DFT (PBE) run on Mg3ZnS4 (P-43m) finished: computed band-gap energy = 2.89 eV